{"compound": "AlBiSe2", "space_group": "C2/c", "method": "HSE06", "calculated band-gap energy [eV]": 0.00}